DFT results

* monoclinic Na2HfBr6 [C2/m, monoclinic]: r2SCAN (remark: doubtful) electron band mass 1.65 m₀